Computed values

RPBE ΔSCF on r2SCAN+rVV10 geometries run on bare Ta(110) surface, surface Ta atom (bonded to H and 10 Ta, and to Si of the adsorbate; level with the adsorbate-free surface's top heavy atom; one of 3 alike) beside reacted SiH4 (split into SiH (on Ta) and 3 × H (on Ta)), adsorbate coverage of 0.81 per nm² (remark: its lab check passed, but had no case like this; other products may be lower) finished: Ta 4f7/2 BE (vs. E_F, one-point calibration to experiment) = 21.80 eV, Ta 4f7/2 binding energy shift relative to the substrate peak = 0.23 eV